First-principles data

3C-SiC, C_Si-N_C complex, 3C polytype, charge 0, C3v symmetry, local vibrational mode: the only one, mostly of atoms other than the defect's C and N, 2-fold degenerate, in a phonon gap / PBEsol at r2SCAN's lattice (remark: its lab check passed, but had no case like this) / harmonic vibrational frequency: 698 cm^-1
non-crystalline In-Zn oxide of metal composition In:Zn = 5:1, In atom (bonded to 5 O; to 6 O without the defect; 3.92 Å from the defect) at an O vacancy holding one H (charge -1; as H on metal; the missing O was bonded to 4 In; nearest metals In at 1.9 Å, In at 2.0 Å, In at 2.3 Å, In at 2.9 Å and Zn at 3.7 Å) / DFT-r2SCAN (remark: such values missed their lab check, which had only other elements; a learned potential made the glass; it may ionize in a larger cell; metals trap two of the electrons, and in HSE06 such forms are almost never as stable as charge +1) / indium-115 quadrupolar coupling C_Q: -286 MHz / electric-field-gradient (EFG) asymmetry η: 0.84